Simulation summary

| Compound | Symmetry | System | Method | r2SCAN Boltzmann-transport lattice thermal conductivity κ_l along the best-conducting direction at 300 K [W/m·K] | Isotopically pure average lattice thermal conductivity at 300 K (r2SCAN, BTE) [W/m·K] | τ_4ph⁻¹/τ_tot⁻¹ for heat-carrying modes (r2SCAN-BTE, T = 300 K) [%] | Phonon MFP at 50% of cumulative κ_L at 300 K from the Boltzmann transport equation with r2SCAN [nm] | Lattice thermal conductivity along the a axis at 300 K from the Boltzmann transport equation with r2SCAN [W/m·K] | κ_ph(300 K) parallel to b from the Peierls–Boltzmann equation at the r²SCAN level [W/m·K] |
|---|---|---|---|---|---|---|---|---|---|
| zinc orthostannate | #91 | temperature: 300 | r²SCAN | 9.61 | 9.51 | 6.8 | 169.6 | 9.30 | 9.30 |